We ran HSE06-D3//r2SCAN+rVV10 on CH$_{2}$F$_{2}$ on Si(100)-(2×1) with each dimer atom capped by a single H (coverage 0.85 per nm², intact) (remark: not checked against measurements) and found that its binding energy to the surface (negative if bound) is -0.18 eV.
When Mo(CO)6 adsorbed on a β-Si3N4(0001) surface terminated with 6.0 OH nm⁻² and 6.0 NH nm⁻² (not dissociated, surface concentration 0.67E14 cm-2) is calculated with ωB97M-V//r2SCAN+rVV10 (remark: not checked against measurements; the surface is metastable, as it has a lower form), the binding energy to the surface (negative if bound) is -0.69 eV.
We ran RPBE on clean beta-phase Mo$_{2}$N(001) substrate after PH$_{3}$ adsorption (coverage 0.69 per nm², intact) (remark: the same calculation in r2SCAN+rVV10 missed its lab check; the surface is metastable, as it has a lower form; at best metastable, as a reacted form is lower in r2SCAN+rVV10) and found that its binding energy to the surface (negative if bound) is -0.67 eV.
When TiBr$_{4}$ on H-terminated Si$_{0.5}$Ge$_{0.5}$(100)-(2×1), with one H per dimer atom (coverage 0.82 per nm², intact) is calculated with RPBE-D3//r2SCAN+rVV10 (remark: not checked against measurements; one random arrangement of the alloy), the binding energy to the surface (negative if bound) is -0.50 eV.
When Al(C$_{2}$H$_{5}$)$_{2}$(acac) on CoAl(110) terminated by both Al and Co (acac: acetylacetonate) is calculated with RPBE//rev-vdW-DF2 (remark: the same calculation in rev-vdW-DF2 missed its lab check; the program warned about an electronic state), the ΔE$_{ads}$ (negative for stable adsorption) is 0.62 eV and the formation energy referenced to solid Al and gas-phase CH$_{4}$, H$_{2}$O and H$_{2}$ is 8.34 eV.
When H2O adsorbed on bare anatase TiO2(101) (coverage 0.86 per nm², intact) is calculated with RPBE-D3//r2SCAN+rVV10, the binding energy to the surface (negative if bound) is -0.85 eV.
When W(CO)6 adsorbed on amorphous SiO2 with 4.1 OH per nm² (coverage 0.69 per nm², intact) is calculated with ωB97M-V//r2SCAN+rVV10 (remark: the same calculation in r2SCAN+rVV10 missed its lab check; one small patch, and a learned potential made the glass; the surface is metastable, as it has a lower form), the binding energy to the surface (negative if bound) is -0.79 eV.
When HCl on the fluorinated rutile GeO$_{2}$(110) surface carrying 5.6 terminal and 5.6 bridging F atoms per nm² (coverage 0.93 per nm², intact) is calculated with ωB97M-V//r2SCAN+rVV10 (remark: not checked against measurements; depends on the slab's thickness), the binding energy to the surface (negative if bound) is -0.26 eV.